{"compound": "ScAgS2", "space_group": "No. 160", "method": "r²SCAN+rVV10", "magnetic moment [Bohr magnetons per atom]": 0.00}
{"compound": "Bi3Ir8Sb5Se6S2", "space_group": "P1", "method": "DFT (r2SCAN)", "magnetic moment [Bohr magnetons per atom]": 0.00}